- LaPtCuIn5 in Imm2: r2SCAN meta-GGA La 5d projected DOS at the Fermi level (states/eV per La atom) 0.57, La 4f projected DOS at the Fermi level (states/eV per La atom) 0.13, Pt 5d projected DOS at the Fermi level (states/eV per Pt atom) 0.17, Cu 3d projected DOS at the Fermi level (states/eV per Cu atom) 0.083, In 5s projected DOS at the Fermi level (states/eV per In atom) 0.063, In 5p projected DOS at the Fermi level (states/eV per In atom) 0.24
- Y3BiTe2 in Immm: r2SCAN+rVV10 Y 4d projected DOS at the Fermi level (states/eV per Y atom) 0.79, Bi 6s projected DOS at the Fermi level (states/eV per Bi atom) 0.007, Bi 6p projected DOS at the Fermi level (states/eV per Bi atom) 0.11, Te 5s projected DOS at the Fermi level (states/eV per Te atom) 0.006, Te 5p projected DOS at the Fermi level (states/eV per Te atom) 0.070
- MgNiSn2 in Cmmm: r2SCAN meta-GGA Ni 3d projected DOS at the Fermi level (states/eV per Ni atom) 0.27, Sn 5s projected DOS at the Fermi level (states/eV per Sn atom) 0.061, Sn 5p projected DOS at the Fermi level (states/eV per Sn atom) 0.27
- CrCo3P4 in Pm: r2SCAN meta-GGA Cr 3d projected DOS at the Fermi level (states/eV per Cr atom) 0.73, Co 3d projected DOS at the Fermi level (states/eV per Co atom) 0.34, P 3p projected DOS at the Fermi level (states/eV per P atom) 0.084
- Y2Ag3Si in Fmmm: r2SCAN meta-GGA Y 4d projected DOS at the Fermi level (states/eV per Y atom) 0.95, Ag 4d projected DOS at the Fermi level (states/eV per Ag atom) 0.049, Si 3p projected DOS at the Fermi level (states/eV per Si atom) 0.45
- Cu4CoBr6F in Cm: r2SCAN+U Cu 3d projected DOS at the Fermi level (states/eV per Cu atom) 1.38, Co 3d projected DOS at the Fermi level (states/eV per Co atom) 0.068, Br 4p projected DOS at the Fermi level (states/eV per Br atom) 0.41, F 2p projected DOS at the Fermi level (states/eV per F atom) 0.17
- UNi2P2 in I4/mmm: r2SCAN meta-GGA U 6d projected DOS at the Fermi level (states/eV per U atom) 0.30, U 5f projected DOS at the Fermi level (states/eV per U atom) 0.82, Ni 3d projected DOS at the Fermi level (states/eV per Ni atom) 0.36, P 3p projected DOS at the Fermi level (states/eV per P atom) 0.21
- BaInBi4 in F-43m: r2SCAN+rVV10 Ba 5d projected DOS at the Fermi level (states/eV per Ba atom) 0.39, In 5s projected DOS at the Fermi level (states/eV per In atom) 0.020, In 5p projected DOS at the Fermi level (states/eV per In atom) 0.30, Bi 6s projected DOS at the Fermi level (states/eV per Bi atom) 0.030, Bi 6p projected DOS at the Fermi level (states/eV per Bi atom) 0.39
- CaGa5 in Immm: r2SCAN meta-GGA Ca 3d projected DOS at the Fermi level (states/eV per Ca atom) 0.23, Ga 4s projected DOS at the Fermi level (states/eV per Ga atom) 0.065, Ga 4p projected DOS at the Fermi level (states/eV per Ga atom) 0.23
- MgCu8In3 in P3m1: r2SCAN meta-GGA Cu 3d projected DOS at the Fermi level (states/eV per Cu atom) 0.078, In 5s projected DOS at the Fermi level (states/eV per In atom) 0.066, In 5p projected DOS at the Fermi level (states/eV per In atom) 0.38
- Rb2Al2Sb3 in C2/m: r2SCAN+rVV10 Al 3p projected DOS at the Fermi level (states/eV per Al atom) 0.15, Sb 5s projected DOS at the Fermi level (states/eV per Sb atom) 0.031, Sb 5p projected DOS at the Fermi level (states/eV per Sb atom) 0.21
- BiSn5Se6 in C2/m: r2SCAN+rVV10 Bi 6s projected DOS at the Fermi level (states/eV per Bi atom) 0.005, Bi 6p projected DOS at the Fermi level (states/eV per Bi atom) 0.76, Sn 5s projected DOS at the Fermi level (states/eV per Sn atom) 0.017, Sn 5p projected DOS at the Fermi level (states/eV per Sn atom) 0.30, Se 4p projected DOS at the Fermi level (states/eV per Se atom) 0.063
- Ca3Pt9B2As in P-3m1: r2SCAN meta-GGA Ca 3d projected DOS at the Fermi level (states/eV per Ca atom) 0.15, Pt 5d projected DOS at the Fermi level (states/eV per Pt atom) 0.19, B 2p projected DOS at the Fermi level (states/eV per B atom) 0.20, As 4s projected DOS at the Fermi level (states/eV per As atom) 0.016, As 4p projected DOS at the Fermi level (states/eV per As atom) 0.29
- V10Si6P in P-31m: r2SCAN meta-GGA V 3d projected DOS at the Fermi level (states/eV per V atom) 0.98, Si 3p projected DOS at the Fermi level (states/eV per Si atom) 0.061, P 3p projected DOS at the Fermi level (states/eV per P atom) 0.044
- Zr2Ti3Ni2 in C2/m: r2SCAN meta-GGA Zr 4d projected DOS at the Fermi level (states/eV per Zr atom) 0.96, Ti 3d projected DOS at the Fermi level (states/eV per Ti atom) 0.91, Ni 3d projected DOS at the Fermi level (states/eV per Ni atom) 0.40
- La2NiRhSi4 in Amm2: r2SCAN meta-GGA La 5d projected DOS at the Fermi level (states/eV per La atom) 0.50, La 4f projected DOS at the Fermi level (states/eV per La atom) 0.074, Ni 3d projected DOS at the Fermi level (states/eV per Ni atom) 0.87, Rh 4d projected DOS at the Fermi level (states/eV per Rh atom) 0.67, Si 3p projected DOS at the Fermi level (states/eV per Si atom) 0.22
- ZrPdAu2 in Pmmn: r2SCAN meta-GGA Zr 4d projected DOS at the Fermi level (states/eV per Zr atom) 0.76, Pd 4d projected DOS at the Fermi level (states/eV per Pd atom) 0.15, Au 5d projected DOS at the Fermi level (states/eV per Au atom) 0.12
- Ho6Co2Al in Immm: r2SCAN meta-GGA Ho 5d projected DOS at the Fermi level (states/eV per Ho atom) 0.60, Co 3d projected DOS at the Fermi level (states/eV per Co atom) 0.46, Al 3p projected DOS at the Fermi level (states/eV per Al atom) 0.29
- MnNiPd14 in P4/mmm: r2SCAN meta-GGA Mn 3d projected DOS at the Fermi level (states/eV per Mn atom) 0.10, Ni 3d projected DOS at the Fermi level (states/eV per Ni atom) 1.84, Pd 4d projected DOS at the Fermi level (states/eV per Pd atom) 0.97
- Ni6GaGe in Fm-3m: r2SCAN meta-GGA Ni 3d projected DOS at the Fermi level (states/eV per Ni atom) 0.76, Ga 4s projected DOS at the Fermi level (states/eV per Ga atom) 0.091, Ga 4p projected DOS at the Fermi level (states/eV per Ga atom) 0.10, Ge 4s projected DOS at the Fermi level (states/eV per Ge atom) 0.010, Ge 4p projected DOS at the Fermi level (states/eV per Ge atom) 0.095
- Nb5VMo4 in P4/mmm: r2SCAN meta-GGA Nb 4d projected DOS at the Fermi level (states/eV per Nb atom) 0.56, V 3d projected DOS at the Fermi level (states/eV per V atom) 1.19, Mo 4d projected DOS at the Fermi level (states/eV per Mo atom) 0.60
- Pt12Ga3Sb in P4/mmm: r2SCAN meta-GGA Pt 5d projected DOS at the Fermi level (states/eV per Pt atom) 0.58, Ga 4s projected DOS at the Fermi level (states/eV per Ga atom) 0.002, Ga 4p projected DOS at the Fermi level (states/eV per Ga atom) 0.014, Sb 5s projected DOS at the Fermi level (states/eV per Sb atom) 0.001, Sb 5p projected DOS at the Fermi level (states/eV per Sb atom) 0.037
- La2InGa3 in Fmmm: r2SCAN meta-GGA La 5d projected DOS at the Fermi level (states/eV per La atom) 0.87, La 4f projected DOS at the Fermi level (states/eV per La atom) 0.061, In 5s projected DOS at the Fermi level (states/eV per In atom) 0.010, In 5p projected DOS at the Fermi level (states/eV per In atom) 0.19, Ga 4s projected DOS at the Fermi level (states/eV per Ga atom) 0.009, Ga 4p projected DOS at the Fermi level (states/eV per Ga atom) 0.20
- WAl2 in P6_422: r2SCAN meta-GGA W 5d projected DOS at the Fermi level (states/eV per W atom) 1.38, Al 3p projected DOS at the Fermi level (states/eV per Al atom) 0.31